Calculated properties

Q: What does DFT (PBEsol) give for TiZrO4 (titanium zirconium oxide) (R-3m)?
A: The lattice constant a is 3.515 Å, the lattice constant c is 16.80 Å, the density is 5.628 g/cm³, the mean distance to the nearest neighbour is 2.088 Å and the shortest distance from Ti to another atom is 2.040 Å.
Measurements on TiZrO4 (orthorhombic, Pbcn) find a density of 5.06 g/cm³.

Task: estimate the DFT (PBEsol) result for In2Ga3AlN6 (indium gallium aluminum nitride) (P3m1).
Answer: lattice constant a 3.278 Å, lattice constant c 16.16 Å, density 6.070 g/cm³ and mean distance to the nearest neighbour 1.957 Å